Computed values

Formula	Symmetry	System	Functional	Volume [Å3/atom]
SiW	P4/nmm, tetragonal	-	rSCAN	13.9
ordered Zn<sub>0.4</sub>Cd<sub>0.6</sub>S<sub>0.2</sub>Se<sub>0.8</sub>	Imm2, orthorhombic	-	Stillinger-Weber (force field)	25.1
Y2HfTi3Ir4	C222	-1.6% uniaxial strain along [100]	r²SCAN+SOC	19.7
FeCoAl<sub>2</sub>	Fm-3m, cubic	at 15 GPa	BEEF-vdW	10.9
MgBiSbF<sub>12</sub>	P1, triclinic	-	r²SCAN+rVV10	13.0
BiSb3Nb4O16	P1	-	MACE-MPA-0 (machine-learned potential)	14.6
Rh2CuSi2	P4/mbm	-	HSE06 hybrid DFT	13.0
TaW<sub>2</sub>Mo<sub>5</sub>	I4/mmm, tetragonal	-	EAM (force field)	16.0